First-principles data

At the DFT-r2SCAN level, beta-quartz silica (remark: doubtful: it includes the strain energy of another functional's geometry) shows a formation energy of -2.92 eV per atom. Measurements on SiO2 (alpha quartz, P3121) find a formation enthalpy of -910.94 kJ/mol, or -3.1471 eV/atom.
According to DFT-PBEsol, rhombohedral InGa2AlO6 (R3) (remark: doubtful: it includes the strain energy of another functional's geometry) has a formation energy of -2.11 eV per atom.
According to TPSS, InAl2Sb2As (P3m1) has a formation energy of -0.16 eV per atom.
According to AM05, trigonal Fe8CoNi3 (P-3m1) (remark: doubtful: it includes the strain energy of another functional's geometry) has a formation energy of 0.07 eV per atom.
According to DFT (LDA), rhombohedral YInGa2O6 (R3) has a formation energy of -2.42 eV per atom.
According to DFT-PBEsol, hexagonal Mn3Ni3AsP2 (P-6) (remark: not the ground state; doubtful: it includes the strain energy of another functional's geometry) has a formation energy of -0.50 eV per atom.
At the PET-OMat-S (machine-learned potential) level, monoclinic TiWTaC3 (C2/m) shows a formation energy of -0.51 eV per atom.
At the PBE+D3(BJ) level, monoclinic LaVS4 (P2/m) shows a formation energy of -1.24 eV per atom.
At the DFT-PBEsol level, orthorhombic HgInGaTe4 (Ama2) shows a formation energy of -0.24 eV per atom.
At the PBE+U level, orthorhombic CaFeAlO4 (Ccc2) shows a formation energy of -2.73 eV per atom.
At the PBE+D3(BJ) level, cubic LiAg2Al (Fm-3m) shows a formation energy of -0.28 eV per atom.
According to DFT-PBE, tetragonal La2CrO6 (I-42m) has a formation energy of -2.82 eV per atom.
According to DFT-r2SCAN, Ta5HfC6 (P-3m1) (remark: doubtful: it includes the strain energy of another functional's geometry) has a formation energy of -0.81 eV per atom.
According to DFT-PBEsol, monoclinic CoPtPd2Si4 (Pm) has a formation energy of -0.67 eV per atom.
At the DFT-r2SCAN level, B19 TiPt (Pmma) (remark: doubtful: it includes the strain energy of another functional's geometry) shows a formation energy of -1.00 eV per atom.
At the SevenNet-0 (machine-learned potential) level, monoclinic Sn2SSeTe2 (Cm) (remark: doubtful: it includes the strain energy of another functional's geometry) shows a formation energy of -0.16 eV per atom.
According to PBE+U, trigonal CuCoFeF6 (P321) has a formation energy of -2.24 eV per atom.
According to WC, rhombohedral ScFeO3 (R3c) (remark: doubtful: it includes the strain energy of another functional's geometry) has a formation energy of -2.36 eV per atom.
At the WC level, monoclinic TaVS5 (Pm) (remark: doubtful: it includes the strain energy of another functional's geometry) shows a formation energy of -0.56 eV per atom.
At the DFT-PBEsol level, rhombohedral Au2In3Sb (R3m) shows a formation energy of -0.18 eV per atom.
At the DFT-r2SCAN level, monoclinic Ga5P3AsSb (Cm) shows a formation energy of -0.40 eV per atom.
At the rSCAN level, orthorhombic SrCaTi2O6 (Imm2) (remark: doubtful: it includes the strain energy of another functional's geometry) shows a formation energy of -3.47 eV per atom.
According to DFT-PBE, Ag2Ga (P-62m) (remark: doubtful: it includes the strain energy of another functional's geometry) has a formation energy of -0.05 eV per atom.
At the DFT-r2SCAN level, monoclinic WGeSiO6 (P2) (remark: doubtful: it includes the strain energy of another functional's geometry) shows a formation energy of -2.03 eV per atom.